DFT results

When RbKMoCl$_{4}$Br$_{2}$ (C2) is calculated with optPBE-vdW (remark: doubtful: it includes the strain energy of another functional's geometry), the energy of mixing from K2MoCl4Br2 and Rb2MoCl4Br2 in the C2/m structure is 1.674 meV/atom.